Simulation summary

Compound & Space group & Theory & Result \\
\hline
La$_2$ZnGaI & P$\bar{6}$m2 & PBEsol & electrical resistivity at 300 K 126.4 μΩ-cm \\
CuAlI$_4$ & I$\bar{4}$ & r2SCAN+rVV10 & density ρ 4.68 g/cm3; ΔE vs. competing phases -24 meV per atom; atomisation energy per atom 2.86 eV per atom \\
Li$_7$B$_2$ & Pmmn & r2SCAN & net magnetization 0.00 μB per atom \\
ordered Ge$_{0.5}$Si$_{0.5}$O$_2$ & P$\bar{4}$2$_1$m & HSE06 & E$_f$ -2.20 eV per atom \\
Th$_2$FeSi$_3$ & P6/mmm & r2SCAN & E$_f$ -0.68 eV per atom \\
Tl$_3$Cu$_2$Te$_6$ & I4/mmm & r2SCAN+rVV10 & net magnetization 0.00 μB per atom \\
Li3MgPd2Ge2 & I-42d & r2SCAN & net magnetization 0.00 μB per atom \\
Y2CBr2 & R-3m & r2SCAN+rVV10 & E$_f$ -1.56 eV per atom \\
InAlS$_3$ & Cc & HSE06+D3 & calculated E$_{gap}$ 3.19 eV \\
Tl$_2$FeGaSe$_4$ & Cm & r2SCAN+rVV10 & volume 27.2 Å³ per atom \\
(C3H7N6)2Cl2·H2O & Cmc21 & r2SCAN+D4 & calculated E$_{gap}$ 4.77 eV \\
L10 PdHg & - & r2SCAN+rVV10 & net magnetization 0.00 μB per atom \\